Simulation summary

Task: estimate the r²SCAN result for Ti substituting for Si at the coincidence interface of tetragonal WSi2(110) with Si-terminated 3C-SiC(111) (one solute atom per 0.71 nm², matched at 4:9 surface cells, rotated by 0.2°, SiC strained by -1.7% and -2.5%) (remark: not checked against measurements; an idealized interface, with no sites tried inside the SiC).
Answer: segregation energy at the most stable site, relative to a substitutional site in bulk WSi2 (negative = favorable segregation) -1.95 eV